Calculated properties

ZrAuZn4 (P6/mmm) / vdW-DF2 / density of states within about 0.4 eV of the Fermi level 0.403 states/eV per atom
AuAg14Zn (Amm2, orthorhombic), neutral missing Ag atom (site 5 of 7), cell size N_atoms = 32 / PBEsol / density of states within about 0.4 eV of the Fermi level 0.244 states/eV per atom
SrAu3Zn2 (P6/mmm, hexagonal), substitutional Li impurity at the Zn site, 8.33% Li doping / r²SCAN / density of states within about 0.4 eV of the Fermi level 0.369 states/eV per atom
ZrCo4Cu (F-43m, cubic) / r²SCAN / density of states within about 0.4 eV of the Fermi level 0.915 states/eV per atom / spin polarisation near the Fermi level -56.62 % / largest spin moment on one atom 1.696 μB
BaSrCa2Au4In4 (C2/m) / r²SCAN / density of states within about 0.4 eV of the Fermi level 0.556 states/eV per atom / energy of mixing from SrCaAu2In2 and BaCaAu2In2 in the P-3m1 structure 3.057 meV/atom
lacunar spinel V4GaSe8 (F-43m, cubic) / PBEsol / density of states within about 0.4 eV of the Fermi level 0.443 states/eV per atom / spin polarisation near the Fermi level -2.70 % / largest spin moment on one atom 1.194 μB
Nb3Se2 (I4/mmm, tetragonal) / rev-vdW-DF2 / density of states within about 0.4 eV of the Fermi level 0.537 states/eV per atom
NiZnAl4 (Fddd, orthorhombic), substitutional Si impurity at the Al site, 1-in-16 replacement / PBEsol / density of states within about 0.4 eV of the Fermi level 0.289 states/eV per atom
B2 ScPd, substitutional Cd impurity at the Pd site, 1-in-16 replacement / r2SCAN+SOC / density of states within about 0.4 eV of the Fermi level 0.651 states/eV per atom
cubic Laves phase YbIr2 / SCAN / density of states within about 0.4 eV of the Fermi level 0.825 states/eV per atom
AlNb2W5 (Pm, monoclinic) / AM05 / density of states within about 0.4 eV of the Fermi level 0.681 states/eV per atom
In6GaN7 (R-3) / PBEsol / density of states within about 0.4 eV of the Fermi level 0.130 states/eV per atom
Mg2YPd5 (I4/mmm, tetragonal), substitutional Cd impurity at the Mg site, 1-in-8 replacement / HSE06 / density of states within about 0.4 eV of the Fermi level 0.270 states/eV per atom
RuCu3Zn4 (P4/mmm, tetragonal), neutral Cu on the Ru site, cell size N_atoms = 32 / PBEsol / density of states within about 0.4 eV of the Fermi level 0.368 states/eV per atom
Ag4Zn5 (I4/mmm, tetragonal) / HSE06 / density of states within about 0.4 eV of the Fermi level 0.210 states/eV per atom
Co2AgCu4 (R3m) / r²SCAN / density of states within about 0.4 eV of the Fermi level 0.474 states/eV per atom / spin polarisation near the Fermi level -42.10 % / largest spin moment on one atom 1.994 μB